Simulation summary

formula  case  theory  remark  result
4H-silicon carbide  Si-site Al neighboring Si-site vanadium, 4H polytype, charge -1, spin 1/2, on the hexagonal site of Si and the quasi-cubic site of Si, about Cs symmetry, nucleus: V with 4 C at 1.92 to 1.98 Å, part of the defect and with the most spin  HSE  transition-metal guests' couplings missed their lab check; the orbital term is left out, and may be large  A_iso(⁵¹V) -64.0 MHz; b(⁵¹V) (A∥ = a + 2b) -93.6 MHz
reactant complex of the gas-phase abstraction Ni(dmap)2 + CH3 → Ni(CH3N(CH3)CH2CH(CH2)O)(dmap) + CH4  doublet; dmap: 1-dimethylamino-2-propoxide  ωB97X-D3(BJ)  -  interatomic distance R(C-H) for the bond cleaved during the reaction 1.10 Å; Mayer bond order for the carbon–hydrogen bond that undergoes cleavage in the reaction 0.96; C–H separation for the bond created by the reaction 4.26 Å; C-H Mayer bond order (bond formed by the reaction) 0.00
bare (10-10) face of GaN with −1.5% strain parallel to the surface  reaction NH3(g) → NH2* + H* (dissociative adsorption; NH2 goes to the Ga atom and H to the N atom) at two bonded surface atoms (bare Ga and bare N), 1.28 nm² surface cell  HSE06-D3(BJ)//r2SCAN+rVV10  not checked against measurements; a state may be no true minimum  energy change on going from the separated reactants to the product -2.03 eV
decomposition of surface-bound HCOOH to surface-bound HCOO and H on Mo(321) with 2.7 coadsorbed CH2CHCH2 per nm²  surface cell area 1.11 nm²  optB88-vdW//rev-vdW-DF2  the same calculation in rev-vdW-DF2 missed its lab check on clean surfaces' barriers; any barrier to entering the layer is left out  ETS − E(gas-phase reactant) -1.38 eV